DFT results

formula; symmetry; theory; result
AlAsIn₃P₃; Pmm2, #25; HSE06; "theoretical density 4.493 g/cc; average distance from each atom to its closest neighbor 2.472 angstrom; a 4.137 angstrom; lattice constant b 8.247 angstrom; c-axis lattice parameter 5.842 angstrom; average distance from P to its 4 nearest neighbors 2.524 angstrom"
H₂LiNa; P4/mmm, #123; PBEsol; "theoretical density 1.192 g/cc; average distance from each atom to its closest neighbor 2.227 angstrom; average distance from Li to its 6 nearest neighbors 2.233 angstrom; average distance from Na to its 6 nearest neighbors 2.233 angstrom"